Simulation summary

1. sapphire (Al2O3), (O_i–Ge_Al) defect complex, charge -3, atom: Al with 7 O at 1.83 to 2.35 Å, 1.9 Å from the defect: r2SCAN net Bader charge on Al in the ground state 2.52 e, change in Al Bader charge relative to the perfect crystal 0.00 e
2. zinc-blende SiGe [F-43m], interstitial Cu, an ordered alloy, in its lowest form at each charge: DD-r2SCAN (remark: not checked against measurements) trap level E_t − E_v (1+/0) 0.80 eV, shift per unit pressure of the (+1/0) defect level measured from the valence band edge, E_T − E_V -2 meV/GPa, pressure derivative of the (+1/0) level depth below the conduction-band minimum -14 meV/GPa
3. the reaction Ru(dmbd)(CO)3* + O* → Ru(CO)3* + CH3C(CH2)C(CH3)CH2O* on Ru(10-15), dmbd: 2,3-dimethylbutadiene: rev-vdW-DF2 (remark: this method missed its lab check; only an estimate, as no saddle converged) energy barrier measured from the isolated adsorbed reactants 2.60 eV
4. Heusler MgNi2In: r2SCAN + Boltzmann transport (remark: this method missed its lab check) electron mean free path at 295 K, ρλ/ρ_ph 11.9 nm, current-weighted average mean free path of electrons at 295 K 15.9 nm
5. a-InGaO (In:Ga = 3:1), O atom (of a hydroxyl; neighbours In at 2.12 Å (which has 5 O), In at 2.23 Å (6 O), In at 2.25 Å (6 O); H at 0.984 Å; 0.98 Å from the defect) at interstitial H (charge -1; as a hydroxyl; nearest metals In at 2.6 Å, In at 2.6 Å, In at 2.6 Å, In at 2.8 Å and In at 3.1 Å): HSE06 ΔSCF on r2SCAN geometries (remark: a learned potential made the glass; it may ionize in a larger cell; metals trap two of the electrons, and in HSE06 such forms are almost never as stable as charge +1; includes a lasting rearrangement of the glass; without the cell's charged background, about 0.2 eV higher per unit of positive charge) ΔE_B(O 1s) with respect to the pristine-film O average 1.19 eV
6. one Ru atom on free-standing monolayer 1H-WS2 with a vacancy of one W and three of its S neighbours (cut from the upper face): rev-vdW-DF2 on r2SCAN+rVV10 geometries (remark: the same calculation in r2SCAN+rVV10 missed its lab check) adsorption energy at the most stable site, relative to the isolated atom (positive = bound) 7.92 eV, ΔE at the most stable site, relative to an adatom on the defect-free sheet -5.05 eV
7. reaction cyclo[C(CH3)(O)CHCHCHCH]* → (MeCp)* + O* on Ir(111): RPBE//rev-vdW-DF2 (remark: not checked against measurements) reaction energy with each species adsorbed separately -0.28 eV
8. orthorhombic Hf0.5Zr0.5O2 slab between the (111) surfaces of two TiN electrodes, O atom (bonded to 3 Ti at 1.99 to 2.13 Å and 1 Zr at 2.03 Å; 1.1 Å outside the electrode's outer plane that the polarization points towards) in a stack: LAK ΔSCF on r2SCAN geometries (remark: atoms' shifts narrowly missed their lab check; one small model of the interface; the stack's own moments are left out; the shift's zero is unsure by a few tenths of an eV) O 1s binding energy shift with respect to the average peak position in orthorhombic Hf0.5Zr0.5O2 at 3–5.5 Å from the metal -0.50 eV
9. bare Rh(111), S atom (bonded to 3 Rh of the surface) of reacted COS (split into CO (on Rh) and S (on Rh)), coverage 1.01 per nm²: r2SCAN on r2SCAN+rVV10 geometries (remark: other products may be lower) S Bader charge (ground state) -0.23 e, Bader charge of S with the core hole (hole charge included) -0.32 e, screening electrons gained by the adsorbate with the core hole (Bader count, which overstates charge transfer) 1.09
10. protonolysis reaction Al(C2H5)3(g) + HCOOH(g) → Al(C2H5)2(HCOO)(g) + C2H6(g): ωB97X-D3(BJ) Al–O internuclear separation for the new bond in the first-listed product 1.94 angstrom, Mayer bond index for the Al-O bond formed in the first product 1.18, q_Al (Hirshfeld, product 1) 0.54 e, H-C bond length in the second product (bond formed by the reaction) 1.10 angstrom, second-product Mayer bond order for the newly created H–C bond 0.98
11. H2 adsorbate on 4H-SiC(0001) with a complete Si–OH termination layer, coverage 1.02 per nm², intact: r2SCAN+rVV10 (remark: an idealized termination) sum of the net atomic Bader charges over the adsorbate 0.00 e, adsorption-induced vacuum level shift 0.01 eV
12. dissociation of adsorbed Ti(NH2)F3 into adsorbed Ti(NH)F3 and H on the N/Ti-terminated TiN(100) surface: harmonic transition-state theory on r2SCAN+rVV10//rev-vdW-DF2 (remark: the same calculation in rev-vdW-DF2 missed its lab check on barriers) log10 of the forward rate coefficient in s⁻¹ at 200 °C -0.8, log10 of the forward rate coefficient in s⁻¹ at 300 °C 1.6, log10 of the forward rate coefficient in s⁻¹ at 400 °C 3.2, common logarithm of the rate constant of the back reaction in s⁻¹ per site, at 300 °C and unit coverages 6.5